Computed values

r2SCAN meta-GGA predicts that a Be substitutional in silicon (Si) (charge -1, C3v but nearly Td symmetry) has a ⟨d(Be–Si)⟩ (defect Be, 3 neighbors, 64-site cell) of 2.213 Å and a net integrated spin magnetization of 1 μ_B.